Computed values

formula, system, theory, remark, result
a-SiO2 (4.1 OH/nm²), "reaction [C11H19O2]* + MoCl5 → Cl* + [C11H19O2]MoCl4* at a full inhibitor layer of 2,2,6,6-tetramethyl-3,5-heptanedione (enol) (bound by Hthd + OH* → C11H19O2* + H2O; 1.4 per nm²), less one molecule per cell,, slab cell with a surface area of 1.45 nm²", optB88-vdW//r2SCAN+rVV10, "not checked against measurements; from a constrained structure, not a true saddle; one patch of a glass that a learned potential made; the slab has a lower form", "transition-state level, with the zero of energy at the separated reactants 2.70 eV; activation energy from the adsorbed state 4.05 eV"
Ru(0001) (clean surface), "reaction [C5H6O2]H* + Ta(NMe2)5 → [C5H6O2]Ta(NMe2)4* + HNMe2 (Ta(NMe2)5 = pentakis(dimethylamido)tantalum) at a full inhibitor layer of acetylacetone (enol) (bound by Hacac → C5H7O2* + ½ H2; 2.5 per nm²), less one molecule per cell,, slab cell with a surface area of 1.57 nm²", rev-vdW-DF2//r2SCAN+rVV10, not checked against measurements, "transition-state level, with the zero of energy at the separated reactants -0.32 eV; activation energy from the adsorbed state 0.61 eV; final-state energy with products adsorbed, relative to reactants at infinite separation -1.13 eV; reaction energy from the separated reactants to the separated products -0.40 eV"